{"formula": "Nb4Co7Cu", "sg": "P2/m", "case": "+1.5% uniaxial strain along [001]", "xc": "DFT (PBE)", "density of states within about 0.4 eV of the Fermi level [states/eV per atom]": 1.534, "energy relative to the unstrained cell [meV/atom]": 2.040, "uniaxial stress, positive in tension [GPa]": 3.324}